First-principles data

crystal, symmetry, functional, avg. NN distance at the In site (5 neighbors) [Å]
monoclinic InSbTe3, C2/m, PBE+D3(BJ), 3.064